DFT results

Dion–Jacobson CsBa$_2$Ta$_3$O$_{10}$, barium on the cesium site, growth conditions most conducive to defect formation
functional: r²SCAN with HSE06 band edges
remark: further charges may be stable
ΔE$_f$(q = 0) with the Fermi energy at the VBM: -0.08 eV

barium zinc nitride (Ba$_2$ZnN$_2$) in I4/mmm, tetragonal, promethium replacing barium, growth conditions most conducive to defect formation
functional: r²SCAN with HSE06 band edges
remark: further charges may be stable
ΔE$_f$(q = +1) with the Fermi energy at the VBM: -0.42 eV
ΔE$_f$(q = 0) with the Fermi energy at the VBM: 0.84 eV